Simulation summary

Compound, Space group, Case, Method, Remark, Result
α-As2Te3, C2/m, "Ag on As's site, on the 4i site with 6 Te neighbours at a mean 2.87 Å", DFT-HSE06, this charge state isn't settled, "closest silver–tellurium distance, charge state +1 2.66 Å; off-center displacement of Ag (charge state +1) 0.11 Å; closest silver–tellurium distance, charge state -2 2.79 Å; off-center displacement of Ag (charge state -2) 0.18 Å"
Mg3CdTe4, P-43m, "Ag on Cd's site, an ordered alloy", DFT-HSE06, -, "closest silver–tellurium distance, charge state 0 2.78 Å; off-center displacement of Ag (charge state 0) 0.02 Å; closest silver–tellurium distance, charge state -1 2.81 Å; off-center displacement of Ag (charge state -1) 0.01 Å"